Q: What does ωB97M-V/SMD//B3LYP-D4 give for the first saddle point for oxidation of the Zn-Te bond of Zn(OH)(H₂O)₂-TeH, a cluster model of ZnTe, by H₂O₂ in water (3 further explicit waters, etchant at 1 mol/L, multistep oxidation; at this point: Zn-O forms and H transfer)?
A: The Wiberg index of the scissile Zn–Te bond to the leaving group is 0.42, the q_IAO(central Zn) is 1.43 e, the IAO charge q(Te) of the leaving atom is -0.59 e and the Wiberg index for the partially formed Zn-O bond is 0.05.